MnNd2BaS5 (space group #140) was studied in r²SCAN and PBEsol+U, where its wavenumber of the highest-lying longitudinal polar phonon equals 406 1/cm.
Within HSE06 + spin-orbit coupling, p-type carriers in C4H6FKN2O6S (space group #2) (remark: The holes are so heavy that they may hop rather than move in bands, which the calculation assumes) is found to have a 300 K Seebeck coefficient when doped to 1e+18 carriers per cubic centimeter of 731 uV/K, a 300 K Seebeck coefficient when doped to 1e+19 carriers per cubic centimeter of 532 uV/K, a 300 K Seebeck coefficient when doped to 1e+20 carriers per cubic centimeter of 333 uV/K and a 300 K Seebeck coefficient when doped to 1e+21 carriers per cubic centimeter of 127 uV/K.
MgGaAlTe3Se (space group P1) was studied in r²SCAN, where its isotropic average of the static dielectric tensor equals 9.2, its average polar optical phonon (POP) energy equals 31 meV and its mean phonon frequency equals 20 meV.
Within r²SCAN, CuZrSi (space group #62) is found to have an average linear thermal expansion coefficient at 1000 K of 10.5 ×10⁻⁶ K⁻¹ and an average linear thermal expansion coefficient at 1300 K of 10.6 ×10⁻⁶ K⁻¹.
Within r²SCAN+U, CrAlMnO4 spinel (space group #74) is found to have a vibrational free energy F_vib at T = 50 K of 78 meV/atom, a vibrational free energy F_vib at T = 100 K of 77 meV/atom, a vibrational free energy F_vib at T = 200 K of 72 meV/atom, a vibrational free energy F_vib at T = 298 K of 60 meV/atom, a vibrational free energy F_vib at T = 600 K of -9 meV/atom and a vibrational free energy F_vib at T = 1000 K of -155 meV/atom.
GaSiS3 (space group P-31m) was studied in r²SCAN and r²SCAN+rVV10, where its optical dielectric constant equals 6.88, its ionic permittivity equals 7.09, its RI equals 2.62, its Δn equals 0.676, its below-gap reflectance equals 0.201 and its α_e equals 15.8 Å³ per formula unit.
Bi2ZnK4 (space group #20) was studied in r²SCAN+rVV10 and r²SCAN, where its frequency ω of the strongest infrared-active mode equals 254 1/cm, its integrated intensity of the strongest infrared absorption band equals 155 km/mol, its sum of IR intensities equals 602 km/mol and its wavenumber of the highest-lying longitudinal polar phonon equals 261 1/cm.
Zn2NI (space group #62) was studied in r²SCAN, where its enthalpy of formation equals -0.34 eV per atom.
Within HSE, Eu2MgH6 (space group P-3m1) is found to have an optical dielectric constant of 5.51, a RI of 2.35, a Δn of 0.080, a below-gap reflectance of 0.162 and an α_e of 14.6 Å³ per formula unit.
hexagonal GaMn3 was studied in r²SCAN (remark: without LO-TO splitting), where its maximum zone-center phonon frequency (no LO-TO splitting) equals 254 1/cm.
AgY2P2O (space group #12) was studied in r²SCAN + spin-orbit coupling (remark: The undoped crystal's own electrons and holes change the coefficient by 10 μV/K or more up to 10¹⁹ per cm³ at 300 K, up to 10²⁰ at 600 K and up to 10²⁰ at 900 K, and the second set's often at heavier doping and lower temperature too. Those values, of which some even have their sign reversed, hang on the gap, and on giving electrons and holes the same relaxation time. r2SCAN usually makes a gap too narrow. HSE06 gives these bands a gap of 0.35 eV), where its intrinsic σ/τ along the most conductive axis at room temperature equals 0.47 ×10¹⁸ per Ω m s, its intrinsic σ/τ along the most conductive axis at 600 K equals 4.1 ×10¹⁸ per Ω m s, its intrinsic σ/τ along the most conductive axis at 900 K equals 9.9 ×10¹⁸ per Ω m s, its undoped conductivity-to-relaxation-time ratio in the second most conductive principal direction at room temperature equals 0.29 ×10¹⁸ per Ω m s, its undoped conductivity-to-relaxation-time ratio in the second most conductive principal direction at 600 K equals 2.1 ×10¹⁸ per Ω m s and its undoped conductivity-to-relaxation-time ratio in the second most conductive principal direction at 900 K equals 4.7 ×10¹⁸ per Ω m s.
CeLa2Cs2S6 (space group #12) was studied in r²SCAN+rVV10 (remark: without LO-TO splitting), where its maximum zone-center phonon frequency (no LO-TO splitting) equals 273 1/cm.
Within r²SCAN + spin-orbit coupling, p-type carriers in Zn2MgO3 (space group #71) is found to have a maximum power factor divided by relaxation time at room temperature of 41 ×10¹⁰ W/(m K² s), a maximum power factor divided by relaxation time at 600 K of 91 ×10¹⁰ W/(m K² s) and a maximum power factor divided by relaxation time at 900 K of 120 ×10¹⁰ W/(m K² s).
Within r²SCAN, Mg2Si5N8 (space group #9) is found to have a maximum TSM electromechanical coupling k² of 0.6 %, a largest effective e_31 of a substrate-clamped film of 0.30 C/m2 and a largest energy harvesting figure of merit e_31,f²/ε of 1.0 GPa.
Within r²SCAN + spin-orbit coupling, holes in In2GeTe (space group I-42d) (remark: The undoped crystal's own electrons and holes change the coefficient by 10 μV/K or more up to 10¹⁸ per cm³ at 300 K, up to 10¹⁹ at 600 K and up to 10¹⁹ at 900 K, and the second set's often at heavier doping and lower temperature too. Those values, of which some even have their sign reversed, hang on the gap, and on giving electrons and holes the same relaxation time. r2SCAN usually makes a gap too narrow. HSE06 gives these bands a gap of 0.36 eV) is found to have a max. power factor/τ (Seebeck magnitude ≥ 100 μV/K, T = 300 K) of 5.7 ×10¹⁰ W/(m K² s) and a max. power factor/τ (Seebeck magnitude ≥ 100 μV/K, T = 600 K) of 22 ×10¹⁰ W/(m K² s).
FeAlO5P (space group #14) (calculated at 600 K) was studied in r²SCAN+U, where its phonon thermal conductivity along the a axis equals 3.0 W/(m K), its b-direction phonon thermal conductivity k_ph equals 3.4 W/(m K) and its c-axis lattice thermal conductivity equals 3.2 W/(m K).
Electrons in MgSe2O5 (space group Pbcn) was studied in r²SCAN + spin-orbit coupling, where its 900 K Seebeck coefficient when doped to 1e+18 carriers per cubic centimeter equals -672 uV/K, its 900 K Seebeck coefficient when doped to 1e+19 carriers per cubic centimeter equals -474 uV/K, its 900 K Seebeck coefficient when doped to 1e+20 carriers per cubic centimeter equals -278 uV/K and its 900 K Seebeck coefficient when doped to 1e+21 carriers per cubic centimeter equals -109 uV/K.
Within r²SCAN, ZnBa2TeO6 (space group #225) is found to have a frequency ω of the strongest infrared-active mode of 594 1/cm, an integrated intensity of the strongest infrared absorption band of 2547 km/mol, a sum of IR intensities of 7006 km/mol and a wavenumber of the highest-lying longitudinal polar phonon of 681 1/cm.
monoclinic magnesium nickel hydride was studied in r²SCAN, where its mean Mg on-site force constant equals 86 N/m, its mean Ni on-site force constant equals 264 N/m and its mean H on-site force constant equals 80 N/m.
BiMgCa2N (space group #123) (calculated at 600 K) was studied in r²SCAN (remark: metallic, and in good metals electrons carry most of the heat; the lattice part leaves out scattering by electrons, so may be too high), where its phonon thermal conductivity (κ_ph) equals 2.4 W/(m K), its κ_lat without phonon-isotope scattering equals 2.4 W/(m K), its phonon thermal conductivity κ_ph in grains of size 100 nm equals 2.0 W/(m K), its lattice thermal diffusivity α_L equals 1.3 mm²/s, its volumetric heat capacity at constant volume equals 1.90 MJ/(m³ K) and its heat-capacity-weighted anharmonic linewidth (% of frequency) equals 5.4.
ordered Cd0.5Zn0.5Te0.5Se0.5 (space group #9) (calculated at 300 K) was studied in r²SCAN+rVV10, where its cubic anharmonicity of the forces at classical thermal amplitudes as a percentage of the harmonic term equals 22, its four-phonon percentage of the total scattering rate of heat-carrying phonons equals 17 and its percentage contribution of tunneling to thermal conductivity equals 2.
Within r²SCAN + spin-orbit coupling, p-type carriers in ordered Ba0.5Sr0.5O (space group #123) is found to have a 300 K Seebeck coefficient when doped to 1e+18 carriers per cubic centimeter of 576 uV/K, a 300 K Seebeck coefficient when doped to 1e+19 carriers per cubic centimeter of 379 uV/K, a 300 K Seebeck coefficient when doped to 1e+20 carriers per cubic centimeter of 197 uV/K and a 300 K Seebeck coefficient when doped to 1e+21 carriers per cubic centimeter of 77 uV/K.
Within HSE06 + spin-orbit coupling, p-type carriers in AlGa2AsTe3 (space group #8) is found to have a maximum power factor divided by relaxation time at room temperature of 8.2 ×10¹⁰ W/(m K² s), a maximum power factor divided by relaxation time at 600 K of 19 ×10¹⁰ W/(m K² s) and a maximum power factor divided by relaxation time at 900 K of 28 ×10¹⁰ W/(m K² s).
Within r²SCAN + spin-orbit coupling, p-type carriers in strontium dialuminate (SrAl4O7) (space group #15) is found to have a 300 K Seebeck coefficient when doped to 1e+18 carriers per cubic centimeter of 686 uV/K, a 300 K Seebeck coefficient when doped to 1e+19 carriers per cubic centimeter of 488 uV/K, a 300 K Seebeck coefficient when doped to 1e+20 carriers per cubic centimeter of 288 uV/K and a 300 K Seebeck coefficient when doped to 1e+21 carriers per cubic centimeter of 74 uV/K.